Within r²SCAN+D3, melt-quenched amorphous As27S39.4Se33.6 (remark: a learned potential made the glass) is found to have a formation energy of 0.004 eV/atom. Within r²SCAN+D3, melt-quenched amorphous Ge27Si8Se47.5Te17.6 (remark: a learned potential made the glass) is found to have a formation energy of -0.160 eV/atom. amorphous Ge30Sb9Se31.7Te29.3 was studied in r²SCAN+D3 (remark: a learned potential made the glass), where its formation energy equals -0.075 eV/atom. melt-quenched amorphous Si0.67Al0.25La0.08O1.548N0.191 was studied in r2SCAN (remark: a learned potential made the glass), where its formation energy equals -2.788 eV/atom. Within r2SCAN, melt-quenched amorphous 60SiO2–40MgO (mol%) (remark: a learned potential made the glass) is found to have a formation energy of -2.919 eV/atom. Within r2SCAN, melt-quenched amorphous 37Al2O3–39.7SrO–23.3SiO2 (mol%) (remark: a learned potential made the glass) is found to have a formation energy of -3.173 eV/atom. melt-quenched amorphous Ge9As8Se83 was studied in r²SCAN+D3 (remark: a learned potential made the glass), where its formation energy equals -0.014 eV/atom. Within r2SCAN, melt-quenched amorphous 48.4Al2O3–33.3SiO2–10.3Y2O3–7.9TiO2 (mol%) (remark: a learned potential made the glass) is found to have a formation energy of -3.172 eV/atom.